DFT results

bare Pnma-NiSi(010) (shortest cell edge along b), surface Ni atom (bonded to 4 Si, and to C of the adsorbate; 0.2 Å above the adsorbate-free surface's top heavy atom) beside reacted Cr(CO)6 (split into C5CrO5 (on Ni and Si) and CO (on Ni)), areal coverage of 0.89 per square nanometer / PBEsol ΔSCF on r2SCAN+rVV10 geometries (remark: its lab check passed, but had no case like this; the thin slab distorts; the surface is metastable, as it has a lower form; other products may be lower) / core-level Ni 2p3/2 binding-energy shift (relative to the substrate's own line): 0.02 eV